{"compound": "ordered ZrSe1.5S0.5", "space_group": "Cm", "system": "keeping the Sn2Se3S lattice", "method": "PBE+D3(BJ)", "hole effective mass (harmonic mean over directions) [m_e]": 0.436}
{"compound": "Ti4C3N", "space_group": "Pm-3m", "method": "r²SCAN", "atomic volume [A^3/atom]": 10}
{"compound": "Ru4GeSi", "space_group": "P-6m2", "system": "at 2 GPa", "method": "GGA-PBEsol", "D(E) averaged from about 0.2 eV below to about 0.2 eV above EF [states/eV per atom]": 1.355, "spin polarization near the Fermi level [%]": -16.39}
{"compound": "ordered Cd0.5Hg0.5Se", "space_group": "P3m1", "system": "uniaxial ε_[1-100] = +2.4%, ε⊥ = 0", "method": "optB88-vdW", "remark": "without LO-TO splitting", "ω_max(Γ) [cm-1]": 166}
{"compound": "HfTaGeO6", "space_group": "Imm2", "method": "r²SCAN", "atomic volume [A^3/atom]": 10}
{"compound": "In2GaPSb2", "space_group": "P3m1", "method": "PET-OMat-S (machine-learned potential)", "atomic volume [A^3/atom]": 31}
{"compound": "cadmium cobalt oxide CdCoO3", "space_group": "P4/mmm", "system": "P4/mbm starting geometry", "method": "LDA+U", "remark": "doubtful: it includes the strain energy of another functional's geometry", "total energy with respect to the P4/mmm structure [meV per atom]": 0.21}
{"compound": "cubic Co3O4", "system": "under uniaxial strain of +0.75% in the [001] direction", "method": "PET-MAD-S 1.6 (machine-learned potential)", "ΔE vs. the undeformed cell [meV per atom]": 0.173, "uniaxial stress (tension positive) [GPa]": 0.773}
{"compound": "titanium hafnium oxide Ti2HfO5", "space_group": "Cm", "system": "(001) biaxial strain, ε = +2.4%", "method": "MACE-MPA-0 (machine-learned potential)", "ΔE vs. the undeformed cell [meV per atom]": 6.305, "mean in-plane normal stress in the tension-positive convention [GPa]": 3.022}
{"compound": "magnesium cadmium zinc oxide Mg2CdZn2O5", "space_group": "R3m", "system": "(10-10) biaxial strain, ε = +1.5%", "method": "DFT-LDA", "atomic volume [A^3/atom]": 13}
{"compound": "VOS", "space_group": "Cmmm", "method": "GGA-PBEsol", "D(E) averaged from about 0.2 eV below to about 0.2 eV above EF [states/eV per atom]": 0.539, "spin polarization near the Fermi level [%]": 38.04, "maximum atom-resolved spin moment [μ_B]": 1.195}
{"compound": "Cd2Mg6S5Se3", "space_group": "P3m1", "system": "(0001) biaxial strain, ε = +3%", "method": "mBJ", "effective mass of electrons [m_e]": 0.36}
{"compound": "CsH2SbO4", "space_group": "P21", "system": "-2.25% biaxial strain in the (001) plane, other dimensions held", "method": "GGA-PBE", "remark": "doubtful", "hole effective mass (harmonic mean over directions) [m_e]": 8.546}
{"compound": "LaSi2NbO8", "space_group": "I-4m2", "system": "+2.4% biaxial strain parallel to (100), zero out-of-plane strain", "method": "GGA-PBEsol", "remark": "doubtful", "hole effective mass (harmonic mean over directions) [m_e]": 1.159}
{"compound": "Fe2CoCu", "space_group": "P2/m", "method": "EAM (force field)", "B0 [GPa]": 139}
{"compound": "gallium aluminum arsenide Ga4Al3As7", "space_group": "Cm", "system": "(100) biaxial strain, ε = -2.4%", "method": "GFN1-xTB (tight binding)", "ΔE vs. the undeformed cell [meV per atom]": 10.14, "mean in-plane normal stress in the tension-positive convention [GPa]": -3.029}
{"compound": "RuNiAl2 intermetallic", "space_group": "P4/mmm", "system": "+1.6% biaxial strain parallel to (001), zero out-of-plane strain", "method": "MACE-MPA-0 (machine-learned potential)", "ΔE vs. the undeformed cell [meV per atom]": 8.714, "mean in-plane normal stress in the tension-positive convention [GPa]": 6.500}
{"compound": "ordered Sn0.25Si0.75C", "space_group": "P3m1", "system": "(0001) biaxial strain, ε = +3%", "method": "HSE06@PBE", "theoretical smallest direct gap [eV]": 3.514}
{"compound": "Cu", "space_group": "Im-3m", "method": "GGA-PBEsol", "D(E) averaged from about 0.2 eV below to about 0.2 eV above EF [states/eV per atom]": 0.297, "Fermi velocity averaged over the Fermi surface [10⁵ m/s]": 11.14}
{"compound": "Ge2Si3C3Sn2", "space_group": "R3m", "system": "+2.4% biaxial strain in the (0001) plane", "method": "GGA-PBE", "ε⊥ (normal to the (0001) plane) [%]": -0.702}
{"compound": "CoF2", "space_group": "P42/mnm", "system": "-1.6% biaxial strain in the (001) plane", "method": "r²SCAN+rVV10", "total magnetic moment per atom [μ_B/atom]": 1.0}
{"compound": "sodium magnesium gallium oxide NaMgGaO3", "space_group": "C2/c", "method": "r²SCAN", "average distance from the Ga site to its 3 nearest neighbors [Å]": 1.782}
{"compound": "ordered Ga0.5Al0.5N", "space_group": "P3m1", "system": "(0001) biaxial strain, ε = -1%", "method": "GGA-PBE", "theoretical smallest direct gap [eV]": 2.612}
{"compound": "lanthanum vanadium oxide LaVO3", "space_group": "Pm-3m", "method": "HSEsol", "remark": "not the ground state; doubtful", "total magnetic moment per atom [μ_B/atom]": 0.4}